gaseous CH2OH, name: hydroxymethyl radical | binary-encounter-Bethe (BEB) theory on Hartree-Fock orbitals with an ωB97M-V threshold (remark: not checked against measurements) | total electron-impact ionization cross section at 10 eV 0.179 Å² | total electron-impact ionization cross section at 12 eV 0.351 Å² | total electron-impact ionization cross section at 15 eV 0.616 Å² | total electron-impact ionization cross section at 20 eV 1.35 Å² | total electron-impact ionization cross section at 30 eV 2.73 Å² | total electron-impact ionization cross section at 50 eV 4.04 Å²
m-HfO₂(1̄11), clean surface, ligand transfer O* + SO2Cl2 → O-SO2Cl* + Cl*, which hands Cl to a top Hf atom (originally bonded to 6 O), periodic surface cell, 1.31 nm² in area | transition-state theory on HSE06-D3(BJ)//r²SCAN+rVV10 (remark: not checked against measurements; the barrier may be largely the molecule's release from another site; the ligand ends on another atom) | log10 of the first-order rate constant in s⁻¹ for reaction of the adsorbed reactant at 150 °C 8.0 | log10 of the first-order rate constant in s⁻¹ for reaction of the adsorbed reactant at 250 °C 8.8 | log10 of the first-order rate constant in s⁻¹ for reaction of the adsorbed reactant at 350 °C 9.4
Pt(CO)₃⁻ + CO channel of dissociative attachment to Pt(CO)₄ in the gas phase | B2GP-PLYP-D3(BJ)//ωB97X-D3(BJ) (remark: not checked against measurements) | Eth (thermochemical, 0 K) -0.59 eV
Zn(C₂H₅)₂ + (CH₃)₂NNH₂ → Zn(CH₃N(CH₃)NH)(C₂H₅) + C₂H₆ (protonolysis, gas phase) | PW6B95-D3(BJ)//ωB97X-D3(BJ) (remark: the same calculation in ωB97M-V missed its lab check on activation energies) | activation enthalpy at 298 K relative to the separated reactants on the singlet surface 91.9 kJ/mol
gas-phase dissociative ionization e⁻ + GeH3(tBu) → GeH3⁺ + tBu + 2 e⁻ | PBE0-D3(BJ)//ωB97X-D3(BJ) (remark: not checked against measurements) | Eth (thermochemical, 0 K) 10.80 eV
Ge, H interstitial paired with the F interstitial, at the measured lattice, charge 0, atom: Ge with 1 H at 1.82 Å, 1 F at 1.90 Å and 3 Ge at 2.44 to 2.45 Å, 1.8 Å from the defect | HSE06 ΔSCF on r²SCAN geometries (remark: such values missed their lab check; one k-point can split like atoms by about 0.3 eV) | ΔEB(Ge 2p) relative to the perfect crystal 0.45 eV
polar o-phase (Pca21) HfO₂ containing uncompensated O vacancies at a site concentration of 1.56%, film orientation: (001), biaxial strain: 0%, cell: Hf₃₂O₆₃, single domain, long axis: 1, polarization direction (fluorite reference): 3 | PBEsol (remark: not checked against measurements) | elastic modulus C11 391 GPa | elastic modulus C22 392 GPa | elastic modulus C33 375 GPa | elastic modulus C23 128 GPa | elastic modulus C13 119 GPa | elastic modulus C12 155 GPa
GeCl₂ adsorbed on the clean Cu(111) surface, coverage 1.14 per nm², reacted: split into Ge (on Cu) and 2 × Cl (on Cu), 2 Ge-Cl bonds opened | r²SCAN+rVV10 (remark: this method missed its lab check; other products may be lower) | reaction energy for chemisorption from the gas, with reaction at the surface (negative = exothermic) -2.67 eV